DFT results

Calculations on NbTi3O8 [P2/m] with r2SCAN meta-GGA yield a d_min(Nb–any atom) of 1.998 Å.

With PBE+D3(BJ), we obtain for Nb2O5 [P21/m] a d_min(Nb–any atom) of 1.717 Å.

Calculations on LiNbO3 [C2/m] with DFT (PBE) yield a d_min(Nb–any atom) of 1.949 Å.

With DFT (PBEsol), we obtain for monoclinic ordered NaTa0.5Nb0.5O3 [Pm] a d_min(Nb–any atom) of 1.873 Å.

With DFT (PBE), we obtain for monoclinic yttrium niobate [P2/c] (input structure: Pc, No. 7) a d_min(Nb–any atom) of 1.866 Å.

With DFT (PBEsol), we obtain for monoclinic NbNO [C2/m] a d_min(Nb–any atom) of 1.886 Å.

Calculations on cubic ordered KTa0.5Nb0.5O3 [Fm-3m] with DFT (PBEsol) (remark: doubtful) yield a d_min(Nb–any atom) of 1.993 Å.